DFT results

Within rev-vdW-DF2 on r2SCAN+rVV10 geometries, one N2 molecule in amorphous Y2Si2O7 (at one cell's bottleneck, in a ring of 2 Y, 3 Si and 5 O atoms, centred 1.1 Å from the nearest atom of the undisturbed glass, closest contact N to O 2.23 Å) (remark: not checked against measurements; a learned potential made the glass; bonds of the glass change; a lower path may be missing) is found to have a barrier to permeation (highest point of the easiest path through the glass, relative to the free gas) of 3.47 eV and a barrier to diffusion (highest point of the easiest path through the glass, relative to the lowest site) of 2.82 eV.

One H2 molecule in glassy In2O3 (at one cell's bottleneck, in a ring of 4 In and 4 O atoms, centred 1.74 Å from the nearest atom of the undisturbed glass, closest contact H to O 1.67 Å) was studied in PBE0-D3(BJ) on r2SCAN+rVV10 geometries (remark: not checked against measurements; a learned potential made the glass; bonds of the glass change; for the intact gas, which may also react with the glass), where its barrier to permeation (highest point of the easiest path through the glass, relative to the free gas) equals 1.85 eV and its barrier to diffusion (highest point of the easiest path through the glass, relative to the lowest site) equals 1.95 eV.

One NH3 molecule in borosilicate glass with an atomic ratio B:Si = 4:15 (modeled as Si30B8O72) (at one cell's bottleneck, in a ring of 8 Si, 2 B and 10 O atoms, centred 2.02 Å from the nearest atom of the undisturbed glass, closest contact H to O 2.28 Å) was studied in r2SCAN on r2SCAN+rVV10 geometries (remark: not checked against measurements; the glass is a bond-switching model), where its barrier to permeation (highest point of the easiest path through the glass, relative to the free gas) equals 0.14 eV and its barrier to diffusion (highest point of the easiest path through the glass, relative to the lowest site) equals 0.97 eV.

Within rev-vdW-DF2 on r2SCAN+rVV10 geometries, one Ne atom in glassy MgAl2O4 (at one cell's bottleneck, in a ring of 5 Al and 5 O atoms, centred 1.16 Å from the nearest atom of the undisturbed glass, closest contact Ne to Al 2.15 Å) (remark: not checked against measurements; a learned potential made the glass; bonds of the glass change) is found to have a barrier to permeation (highest point of the easiest path through the glass, relative to the free gas) of 3.31 eV and a barrier to diffusion (highest point of the easiest path through the glass, relative to the lowest site) of 2.72 eV.